First-principles data

With r2SCAN+rVV10, we obtain for 1H-WS2 monolayer, free-standing, with two side-by-side S vacancies in the upper S plane and one Y atom (as adsorbed, bottom-side approach) (remark: this method missed its lab check) a z − z_mid, with z_mid the mid-plane of the sheet of -3.18 Å.
With ωB97M-V//ωB97X-D3(BJ), we obtain for the gas-phase dissociation B(NCO)3⁺ → B(NCO)2 + NCO⁺ (remark: not checked against measurements) a 0 K dissociation energy of 6.45 eV.
With HSE06 on r2SCAN+rVV10 geometries, we obtain for the antipolar Pbca phase of HfO2 with 3.12% of the cations replaced by La, another 3.12% by Gd and 1.56% of the O atoms removed for charge compensation (relaxed lattice parameters and positions (zero stress), one Hf30LaGdO63 SQS, no configurational averaging) (remark: not checked against measurements; 4f levels left out) a highest occupied level relative to that of the polar Pca2_1 phase, aligned at the anions of -0.08 eV and an anion-aligned conduction band edge, with the polar Pca21 phase's conduction band edge as zero of 0.14 eV.
Calculations on the band of the antisymmetric deformation of NH3 bonded to Al (mixed with the scissor of NH2 bonded to Al; 7 modes per cell) on (3 NH2 + NH3)/AlN(0001) with one adsorbate atop every surface Al (slab model with a cell area of 1.0 nm²) with rev-vdW-DF2 (remark: not checked against measurements; the slab has an unscreened polarization field) yield an IIR per cell (E ⊥ surface) of 23 km/mol.
With rev-vdW-DF2, we obtain for the band of the rock of CH3 bonded to N (mixed with the antisymmetric deformation of CH3 bonded to N; the highest in wavenumber of 5 such; one mode per cell) at the reacting site after the step O-H* + SiMe2(NMe2)2 → O-SiMe(NMe2)2* + CH4 on α-cristobalite SiO2(101) slab bearing 4.9 single silanols (≡Si-OH) per square nanometer of surface (slab model with a cell area of 1.6 nm²) (remark: not checked against measurements; the product may have lower forms) an IIR per cell (E ⊥ surface) of 16 km/mol.
With ωB97M-V/SMD//B3LYP-D4, we obtain for the Ge–H cleavage reaction of Ge(OH)3-H with OH⁻ in water (3 additional explicit water molecules, 1 M etchant, associative mechanism) (remark: this method missed its lab check; the change with temperature is unreliable; ωB97M-V's barriers for Ge and SiGe are far above those from measured etch rates) a Δ‡G at 80 °C (greatest increase from the reactants or any preceding local minimum) of 103.2 kJ/mol and a log10 of the reaction rate per bond in 1/s from the Eyring equation at 80 °C with 1 M etchant of -2.4.
Calculations on Rh(PF3)4⁻(g) → Rh(PF3)3⁻(g) + PF3(g) with ωB97M-V//ωB97X-D3(BJ) (remark: not checked against measurements) yield a 0 K dissociation energy of 1.95 eV.
With a collision-limit estimate on ωB97M(2)//PBE0-D3(BJ), we obtain for the gas-phase reaction ScCl2(NCO) → ScCl2 + NCO (remark: not checked against measurements) a log₁₀ of the upper-bound high-pressure-limit rate coefficient in s⁻¹ at 200 °C of -37.4, a log₁₀ of the upper-bound high-pressure-limit rate coefficient in s⁻¹ at 300 °C of -27.7 and a log₁₀ of the upper-bound high-pressure-limit rate coefficient in s⁻¹ at 400 °C of -20.9.
With transition-state theory on r2SCAN+rVV10, we obtain for the reaction [C2H3O2]* + Hf(NMe2)4 → NMe2* + [C2H3O2]Hf(NMe2)3* (Hf(NMe2)4 = tetrakis(dimethylamido)hafnium) at a full inhibitor layer of acetic acid (bound by AcOH + OH* → C2H3O2* + H2O; 5.4 per nm²), less one molecule per cell, on amorphous Al2O3 with 7.2 OH per nm² (1.11 nm² cell, gas at 10 Pa) (remark: not checked against measurements; in the adsorbed product the ligand only bridges to the surface; one patch of a glass that a learned potential made; the reference layer relaxed to a lower form; the slab has a lower form; with estimated vibrations) a log10 of the backward rate constant (s⁻¹) at 250 °C of -0.5.
Calculations on the gas-phase reaction InBr3 + HF → InFBr2 + HBr with transition-state theory on ωB97M-V (remark: not checked against measurements; the saddle lies below the separated products; a lower saddle may have been missed; the barrier from the reactants' complex may be much higher) yield a log10(k′/s⁻¹), with k′ the pseudo-first-order rate constant at 100 Pa co-reactant and 200 °C of -0.2, a log10(k′/s⁻¹), with k′ the pseudo-first-order rate constant at 100 Pa co-reactant and 300 °C of 0.7 and a log10(k′/s⁻¹), with k′ the pseudo-first-order rate constant at 100 Pa co-reactant and 400 °C of 1.1.
Calculations on Si–N bond cleavage by F⁻ in the silicon nitride cluster model Si(NH2)(OH)2-NHSiH3 in aqueous solution (3 additional explicit water molecules, 1 M etchant, associative mechanism) with LC-ωPBE-D3(BJ)/SMD//B3LYP-D4 (remark: this method missed its lab check; in ωB97M-V/SMD it lies below a neighboring minimum, so is no barrier from that side) yield a G(TS4) − G(separated reactants) for Si-N cleavage at 25 °C of 51.8 kJ/mol.
With r2SCAN with spin–orbit coupling + Boltzmann transport with a constant relaxation time, we obtain for BaCuSn2 [Cmcm, #63] (r2SCAN-relaxed structure, c < a < b) (remark: the same calculation in r2SCAN missed its lab check on Hall coefficients for a constant mean free path; so anisotropic that a polycrystal's value can lie far from the mean) a low-field Hall coefficient R0 for H ∥ a at T = 295 K of 5.04 ×10⁻¹⁰ m³/C, a 295 K ordinary Hall coeff. (low field, B along b, − for electrons, + for holes) of -2.09 ×10⁻¹⁰ m³/C, an ordinary weak-field Hall coefficient at 295 K with the field along the c axis (negative for electron-like carriers) of -0.786 ×10⁻¹⁰ m³/C and an orientationally averaged weak-field ordinary Hall coefficient at 295 K of 0.724 ×10⁻¹⁰ m³/C.
Calculations on a polar o-phase (Pca21) HfO2 (011) film with 8 layers of metal ions and vacuum on both sides (c-axis polarization, 5 H2O added to each side of the slab, in-plane cell area 37 Å²) with r2SCAN+rVV10 (remark: not checked against measurements) yield a cation layer 1–2 spacing change vs. bulk (layer 1 at the positive polar face) of -8.8 %, a cation layer 2–3 spacing change vs. bulk (layer 1 at the positive polar face) of 3.9 %, a cation layer 3–4 spacing change vs. bulk (layer 1 at the positive polar face) of 0.1 %, a cation layer 4–5 spacing change vs. bulk (layer 1 at the positive polar face) of 1.4 %, a cation layer 5–6 spacing change vs. bulk (layer 1 at the positive polar face) of 0.6 % and a cation layer 6–7 spacing change vs. bulk (layer 1 at the positive polar face) of -0.8 %.
Calculations on an O atom (neighbours Zn at 2.04 Å (which has 5 O), In at 2.07 Å (3 O), In at 2.18 Å (6 O), In at 2.27 Å (6 O); 2.77 Å from the defect) at an O vacancy (charge +1; the missing O was bonded to 1 In and 2 Zn; nearest metals In at 1.4 Å, Zn at 2.5 Å, Zn at 2.8 Å, In at 3.0 Å and Zn at 3.2 Å) in amorphous In-Ga-Zn oxide (In:Ga:Zn = 2:1:3) with HSE06 on r2SCAN geometries (remark: not checked against measurements; a learned potential made the glass; this form is never the stable one in HSE06) yield a ¹⁷O a_iso of -44.9 MHz, a principal value of A(¹⁷O) with the smallest magnitude of -29.1 MHz, a principal ¹⁷O hyperfine coupling constant of intermediate magnitude of -30.0 MHz and a ¹⁷O hyperfine principal value (largest in magnitude) of -75.7 MHz.
Calculations on sulfur at the (11-23)[1-100] symmetric tilt grain boundary in hcp ruthenium (solute replacing Ru at 1.2 Å from the GB plane, coverage of 1 atom per 0.83 nm²) with r2SCAN (remark: this method missed its lab check) yield a ΔE_seg (bulk Ru substitutional reference, negative = exothermic segregation) of -1.91 eV.
Calculations on an isolated system of one neutral phosphorus atom and one neutral potassium atom (lowest electronic state found, head-on collision, vs. center-of-mass energy) with scalar-relativistic CCSD(T) (remark: not checked against measurements) yield a closest-approach distance at 1000 eV of 0.4374 Å and a closest-approach distance at 3000 eV of 0.2762 Å.
With DD-RSH-CAM, we obtain for a Sc substitutional on Ta (ScTa) in B-tantalum(V) oxide (remark: a further charge may be stable) a highest thermodynamically stable charge state of 0.00 e and a lowest charge state that is stable of -2 e.
Calculations on YZnGe [P63/mmc] (r2SCAN structure) with PBEsol yield a ρ₀λ product along a (constant mean free path approximation) of 29.4 ×10⁻¹⁶ Ω m², a resistivity–mean free path product for transport along c, constant-λ approximation of 50.1 ×10⁻¹⁶ Ω m² and a resistivity × mean free path (constant MFP, based on direction-averaged conductivity) of 34.1 ×10⁻¹⁶ Ω m².
Calculations on the gas-phase dissociation MoO2(NEt2)⁺ → MoO(NEt2) + O⁺ with ωB97M-V//ωB97X-D3(BJ) (remark: not checked against measurements) yield a 0 K dissociation energy of 12.34 eV.
With r2SCAN, we obtain for a La substitutional on Ga (LaGa) in gallium(III) phosphide (charge-neutral) (remark: rough, as an atom is too loosely held to be harmonic) a La–P bond-stretching force constant (4 nearest P neighbours) of 7.3 eV/Å².
Calculations on a H–N defect pair (H_i–N_S) in 2H-molybdenum(IV) sulfide [P63/mmc, #194] (2H polytype, at the measured lattice, charge 0, C3v symmetry, local vibrational mode: the highest of 5, mainly a stretch of N-H) with r2SCAN yield an ω_harm of 3451 cm⁻¹, a harmonic frequency with the defect's H replaced by D of 2526 cm⁻¹ and a harmonic wavenumber after ¹⁴N → ¹⁵N isotopic substitution at the defect N atom of 3443 cm⁻¹.
With PBE0-D3(BJ) on r2SCAN+rVV10 geometries, we obtain for the reaction Si-CH3 + HF → Si-F + CH4 of one molecule with one Si-CH3 bond in non-crystalline SiCN hydrogenated to 39 at.% H (cell formula Si36N22C28H54) (one bond chosen for product stability, 1.85 Å long, coordination 2 N + 2 C at the attacked Si and 3 H + 1 Si at the leaving C, angles to the bond at that C 108°, 110°, 114°) (remark: barely checked against measurements; the glass is a bond-switching model; probably about 0.2 eV too low, to judge by coupled cluster on molecules; the highest of 2 saddles) an ETS (vs. free gas + empty glass) of 1.85 eV and an energy barrier relative to the most stable pre-reaction complex at the bond of 1.89 eV.
Calculations on an O atom (bonded to 1 In and 3 Zn; 3.61 Å from the defect) at interstitial H (charge +1; as a hydroxyl; nearest metals Zn at 2.3 Å, Zn at 2.4 Å, Zn at 2.5 Å, Zn at 2.6 Å and In at 2.7 Å) in a-In–Ga–Zn–O with cation ratio In:Ga:Zn = 1:1:4 with HSE06 on r2SCAN geometries (remark: such values missed their lab check; a learned potential made the glass) yield a NQCC C_Q for ¹⁷O of -2.06 MHz.
Calculations on a Ga atom (bonded to 4 O; to 5 O without the defect; 3.13 Å from the defect) at an O vacancy (charge +2; the missing O was bonded to 1 In, 1 Ga and 2 Zn; nearest metals Zn at 1.8 Å, Zn at 1.8 Å, Ga at 2.7 Å, In at 3.0 Å and Zn at 3.0 Å) in amorphous InGaZnO4 (cooled at 3 K/ps) with r2SCAN (remark: such values missed their lab check; a learned potential made the glass; includes a lasting rearrangement of the glass) yield a C_Q(⁷¹Ga) of 20.0 MHz and a ηQ of 0.78.